Calculated properties

transition-state theory on RPBE//r²SCAN+rVV10 run on α-cristobalite SiO2(101) with 4.9 single silanols per nm², reaction O-SiH3* + glycol → O-SiH2(OCH2CH2OH)* + H2 (co-reactant's ligand exchange; following O-H* + SiH3(NiPr2) → O-SiH3* + HNiPr2; the grafted Si is bonded to one O of the surface), 1.63 nm² cell (remark: r2SCAN+rVV10 missed its lab check on barriers; a higher saddle may lie on the way) finished: common logarithm of the reaction rate in s⁻¹ per open site under 1 Torr of reactant gas at 100 °C = -17.3, common logarithm of the reaction rate in s⁻¹ per open site under 1 Torr of reactant gas at 200 °C = -14.0, common logarithm of the reaction rate in s⁻¹ per open site under 1 Torr of reactant gas at 300 °C = -11.8, common logarithm of the reaction rate in s⁻¹ per open site under 1 Torr of reactant gas at 400 °C = -10.3, common logarithm of the rate coefficient in s⁻¹ for reaction from the adsorbed state at T = 100 °C = -5.8, common logarithm of the rate coefficient in s⁻¹ for reaction from the adsorbed state at T = 200 °C = -2.1
transition-state theory on rev-vdW-DF2//r²SCAN+rVV10 run on Ge(111), with one H on each top Ge atom, etch step (*Ge)SiBr3 + H2O(g) → *GeH + SiBr3(OH)(g) (H2O breaking the last Si-Ge back bond), 1.25 nm² cell (remark: r2SCAN+rVV10 missed its lab check on barriers) finished: log10 of the elementary-step rate per free surface site in s⁻¹ from the gas at p = 1 Torr and T = 25 °C = -21.1, log10 of the elementary-step rate per free surface site in s⁻¹ from the gas at p = 1 Torr and T = 250 °C = -11.3, log10 of the elementary-step rate per free surface site in s⁻¹ from the gas at p = 1 Torr and T = 600 °C = -5.9, common logarithm of the rate coefficient in s⁻¹ for crossing the barrier from the adsorbed state at 25 °C = -15.6, common logarithm of the rate coefficient in s⁻¹ for crossing the barrier from the adsorbed state at 250 °C = -4.8
transition-state theory on RPBE//r²SCAN+rVV10 run on β-Si3N4(0001) slab with 6.0 NH2 and 6.0 NH surface sites per nm², reaction N-H* + GeF4 → N-GeF3* + HF (first ligand exchange), 1.50 nm² cell (remark: r2SCAN+rVV10 missed its lab check on barriers) finished: common logarithm of the reaction rate in s⁻¹ per open site under 1 Torr of reactant gas at 300 °C = -1.8, common logarithm of the reaction rate in s⁻¹ per open site under 1 Torr of reactant gas at 400 °C = -1.3, common logarithm of the rate coefficient in s⁻¹ for reaction from the adsorbed state at T = 100 °C = 3.5, common logarithm of the rate coefficient in s⁻¹ for reaction from the adsorbed state at T = 200 °C = 5.5, common logarithm of the rate coefficient in s⁻¹ for reaction from the adsorbed state at T = 300 °C = 6.9, common logarithm of the rate coefficient in s⁻¹ for reaction from the adsorbed state at T = 400 °C = 7.8